{"compound": "SnPtCo2O4", "space_group": "#12", "method": "DFT (PBEsol)", "lattice constant a [Å]": 12.46, "lattice constant b [Å]": 2.899, "lattice constant c [Å]": 4.826, "density [g/cm³]": 9.525, "mean distance to the nearest neighbour [Å]": 1.945, "β of the conventional cell [°]": 97.65}